DFT results

Calculations on LuSi2TaO8 (I-4) (+1.2% biaxial strain in the (001) plane) with PBE yield an orientationally averaged effective hole mass (harmonic average) of 1.528 m0, a strain energy of 3.920 meV atom⁻¹ and an average in-plane normal stress (+ tensile, − compressive) of 5.509 GPa.
With SevenNet-l3i5 (machine-learned potential), we obtain for ordered Zn0.5Cd0.5Ga2O4 (F-43m) (-1.5% biaxial strain in the (001) plane) a strain energy of 2.574 meV atom⁻¹ and an average in-plane normal stress (+ tensile, − compressive) of -2.439 GPa.
With PBE, we obtain for CaPbP (P-6m2) a mean atomic volume of 27.4 A^3/atom.
With PBEsol, we obtain for Zn5Ga (P-6m2) (-1.5% uniaxial strain along [1-100]) a unit cell dimension a of 2.646 Å, a cell length c of 14.52 Å, a ρ_calc of 7.440 g/cm³, a mean nearest-neighbour distance of 2.646 Å, a minimum first-shell coordination distance d_min of Zn of 2.646 Å and a d_max from Zn to its first coordination shell of 3.069 Å.